DFT results

We ran r²SCAN+SOC on Sr2PdIn2 [C2/m, No. 12] (remark: doubtful: it includes the strain energy of another functional's geometry) and found that its energy of formation is -0.63 eV per atom.

We ran WC on YPd5Sn [P4/mmm, No. 123] (remark: doubtful: it includes the strain energy of another functional's geometry) and found that its energy of formation is -0.68 eV per atom.

When ordered Ba0.5Sr0.5F [R-3m, No. 166] is calculated with PET-MAD-S 1.6 (machine-learned potential), the energy of formation is -3.13 eV per atom.

We ran PET-OMat-S (machine-learned potential) on TaIr5 [Cmmm] and found that its energy of formation is -0.41 eV per atom.

We ran mBEEF on SmRhO3 [Pnma] (remark: doubtful: it includes the strain energy of another functional's geometry) and found that its energy of formation is -2.22 eV per atom.

We ran DFT (PBEsol) on Nb3Pd2 [I4/mmm] and found that its energy of formation is -0.27 eV per atom.

When CsLiTlBi [R3m, No. 160] is calculated with BEEF-vdW (remark: doubtful: it includes the strain energy of another functional's geometry), the energy of formation is -0.35 eV per atom.

We ran HSE06 hybrid DFT on Ni7Al [I4/mmm] (remark: doubtful: it includes the strain energy of another functional's geometry) and found that its energy of formation is -0.25 eV per atom.